First-principles data

When rhombohedral Zr3Si3N8 [R-3m] (+1% uniaxial strain parallel to [11-20]) is calculated with GGA-PBEsol, the lattice parameter a is 5.872 angstrom, the c lattice constant is 15.18 angstrom, the calculated density is 5.127 g/cc, the mean nearest-neighbour (NN) spacing is 1.967 angstrom, the minimum first-shell distance around Zr is 2.015 angstrom and the maximum first-shell Zr–neighbour separation r_max is 2.186 angstrom.